Computed values

1. NaH3Se2O6 [#14]: optB86b-vdW mean atomic volume 11.7 A^3/atom